Computed values

formula & space group & case & theory & remark & highest-frequency Γ mode without LO–TO splitting [1/cm] \\
\hline
InAl3Se4 & P63mc & - & r2SCAN+D3(BJ) & without LO-TO splitting & 457 \\
tetragonal Al1 As4 Ga1 Mg1 Sn1 & I-4, No. 82 & under 3 GPa & hybrid DFT (HSE06) & without LO-TO splitting & 356 \\
trigonal Al3 As1 Ga1 N3 & P3m1, No. 156 & under biaxial strain of -1.6% in the (0001) plane & hybrid DFT (HSE06) & without LO-TO splitting & 741 \\
monoclinic Br4 Cl2 In1 Rb1 Sn1 & C2, No. 5 & - & DFT (PBEsol) & without LO-TO splitting & 230 \\
SrPbCdO2ICl & Cm & - & MACE-MPA-0 (machine-learned potential) & without LO-TO splitting & 467 \\
trigonal B3 Ga1 Sb4 & P3m1, No. 156 & - & SevenNet-0 (machine-learned potential) & without LO-TO splitting & 529 \\
rhombohedral Se2 Sn1 Zn1 & R3m, No. 160 & under 2 GPa & vdW-DF2 & without LO-TO splitting & 217 \\
hexagonal Cu1 P2 Sc6 & P-62m, No. 189 & - & hybrid DFT (HSE06) & without LO-TO splitting & 283 \\
orthorhombic O4 S3 Sc4 & Amm2, No. 38 & - & DFT (r2SCAN) & without LO-TO splitting & 601 \\
tetragonal Be1 Hg3 Te4 & I-42m, No. 121 & - & DFT (r2SCAN) & without LO-TO splitting & 409 \\
rhombohedral As1 Ca1 La1 Se1 & R3m, No. 160 & - & DFT (r2SCAN) & without LO-TO splitting & 212 \\
monoclinic Hf1 Pt1 S2 Se2 & C2/m, No. 12 & - & r2SCAN+rVV10 & without LO-TO splitting & 315 \\
BaSn2S3 & I4/mmm & - & DFT (PBEsol) & without LO-TO splitting & 223 \\
tetragonal Ir1 Ti2 & I4/mcm, No. 140 & with the lattice vectors of Zr$_2$Ir & PET-MAD-S 1.6 (machine-learned potential) & without LO-TO splitting & 179 \\
cubic ordered AlW$_{0.5}$Mo$_{0.5}$ & Fm-3m, No. 225 & - & optB86b-vdW & without LO-TO splitting & 317 \\
tetragonal Cd1 Ga1 Zr4 & I422, No. 97 & +1% axial strain in the [110] direction & MACE-MPA-0 (machine-learned potential) & without LO-TO splitting & 176 \\